First-principles data

Compound  Space group  Functional  Average volume per atom [Å³/atom]
TiTaMo$_2$  F$\bar{4}$3m, no. 216  r²SCAN  16.3